{"formula": "substitutional F at the Se site in a freestanding 2H-WSe₂ monolayer under a tensile biaxial strain of 4%", "xc": "dielectric-dependent range-separated hybrid r2SCAN", "remark": "such values missed their lab check", "transition level above valence band (+1/0) [eV]": 0.86, "transition level below conduction band (+1/0) [eV]": 1.09, "transition level relative to the vacuum level (+1/0) [eV]": -4.99}
{"formula": "zinc-blende GaAs", "sg": "F-43m", "case": "interstitial Fe, net spin 4 μB at charge +2 and 3 μB at charge +1, in a metastable form at charge +1", "xc": "r2SCAN meta-GGA", "remark": "this method missed its lab check", "transition level above valence band (+2/+1) [eV]": 0.16, "transition level below conduction band (+2/+1) [eV]": 0.80}